First-principles data

| formula | symmetry | theory | remark | formation energy referenced to the I4/mmm phases of Sc2Te and Sc2Se [meV/atom] |
|---|---|---|---|---|
| Sc4TeSe | Cmcm | vdW-DF-cx | doubtful: it includes the strain energy of another functional's geometry | 25.74 |